## La6Rh2CoAu (space group R3), Ir substituting for Rh (next to 1 Au and 6 La), 1 in 8
PBEsol results
substitution energy E$_{sub}$: -0.1 eV

## foordite (tin niobate), vanadium-on-niobium substitution, 1 in 8
r²SCAN+SOC results
remark: doubtful: it includes the strain energy of another functional's geometry
substitution energy E$_{sub}$: 1.7 eV

## cubic Cs$_{2}$LiTlCl$_{6}$ (space group Fm$\bar{3}$m), sodium-on-lithium substitution, 1 in 4
WC results
substitution energy E$_{sub}$: 0.2 eV

## HfSnS2Se2 (space group P3m1), Br substituting for Se (site 2 of 4), 1 in 16
rVV10 results
substitution energy E$_{sub}$: -0.8 eV

## tetragonal Pt$_{3}$Al (space group P4/mbm), bismuth-on-aluminum substitution, 1 in 8
r²SCAN results
substitution energy E$_{sub}$: 3.2 eV

## tetragonal Ti$_{2}$Ag (space group I4/mmm), zinc-on-titanium substitution, 1 in 18
HSE06 results
substitution energy E$_{sub}$: 0.2 eV

## orthorhombic Zr$_{2}$CuP (space group Amm2), manganese-on-copper substitution, 1 in 7
HSE06 results
substitution energy E$_{sub}$: 1.9 eV

## orthorhombic Ti$_{2}$MoC$_{3}$ (space group Pnma), tantalum-on-titanium substitution (site 1 of 2), 1 in 16
PBEsol results
substitution energy E$_{sub}$: 0.6 eV

## delafossite copper indium oxide, zinc-on-indium substitution, 1 in 7
HSE06 results
remark: doubtful: it includes the strain energy of another functional's geometry
substitution energy E$_{sub}$: 1.5 eV

## niobium trisulfide-I (space group P$\bar{1}$), silicon-on-sulfur substitution (site 4 of 6), 1 in 24
r²SCAN+SOC results
remark: doubtful: it includes the strain energy of another functional's geometry
substitution energy E$_{sub}$: 2.8 eV

## L12 TiPt3 (space group Pm-3m), Sn substituting for Pt, 1 in 24
r²SCAN results
substitution energy E$_{sub}$: 2.1 eV

## A15 V3Ge (space group Pm-3n), Na substituting for Ge, 1 in 8
r²SCAN results
substitution energy E$_{sub}$: 6.0 eV

## cubic magnesium peroxide, gold-on-magnesium substitution, 1 in 16
r²SCAN results
substitution energy E$_{sub}$: 8.2 eV

## tetragonal CoSi$_{4}$ (space group I4/mmm), palladium-on-cobalt substitution, 1 in 5
r²SCAN results
substitution energy E$_{sub}$: 1.3 eV

## L21 ScCu$_{2}$Ga, lutetium-on-scandium substitution, 1 in 8
r²SCAN+D3(BJ) results
substitution energy E$_{sub}$: 0.3 eV

## Nb3N (space group Pnma), Hf substituting for Nb (14-fold site), 1 in 24
r²SCAN results
substitution energy E$_{sub}$: -0.4 eV